Calculated properties

formula & space group & system & method & cell volume per atom [Å³ per atom] \\
\hline
Fe3SSe2 & P-3m1 & - & DFT-PBE & 14.9 \\
CdSbSnBr & Pmmn & uniaxial [010] strain of -1.5% & DFT-PBEsol & 27.2 \\